Y₃RuGe₃ (No. 12), (201̄) facet by the study of adsorption in HSE06+D4 (starting from r2SCAN's structures) => adsorption energy of oxygen from HSE06 with the D4 dispersion correction -1.42 eV
ordered GeTe₀.₇₅Se₀.₂₅ (No. 13), (010) facet by the study of adsorption in HSE06+D4 (starting from r2SCAN+rVV10's structures) => adsorption energy of oxygen from HSE06 with the D4 dispersion correction 1.55 eV
Sc₅Hf₃N₈ (No. 166), (011̄2) facet by the study of adsorption in HSE06+D4 (starting from r2SCAN's structures) => adsorption energy of oxygen from HSE06 with the D4 dispersion correction -0.31 eV
Ca₆Pd₅ (No. 71), (001) facet, slab: large by the study of adsorption in HSE06+D4 (starting from r2SCAN's structures) => adsorption energy of oxygen from HSE06 with the D4 dispersion correction -1.83 eV
Sc₂TiN₃ (No. 139), (001) facet by the study of adsorption in HSE06+D4 (starting from r2SCAN's structures) => adsorption energy of oxygen from HSE06 with the D4 dispersion correction 0.09 eV
NbGaSi (No. 63), (010) facet, slab: large by the study of adsorption in HSE06+D4 (starting from r2SCAN's structures) => adsorption energy of oxygen from HSE06 with the D4 dispersion correction -0.235 eV
TaWB₂ (No. 38), (001) facet by the study of adsorption in HSE06+D4 (starting from r2SCAN's structures) => adsorption energy of oxygen from HSE06 with the D4 dispersion correction -0.804 eV
NiCu₂Zn (No. 123), (111) facet by the study of adsorption in HSE06+D4 (starting from r2SCAN's structures) => adsorption energy of oxygen from HSE06 with the D4 dispersion correction 0.83 eV, adsorption energy of nitrogen from HSE06 with the D4 dispersion correction 1.22 eV, HSE06+D4 adsorption energy difference (N minus O) 0.40 eV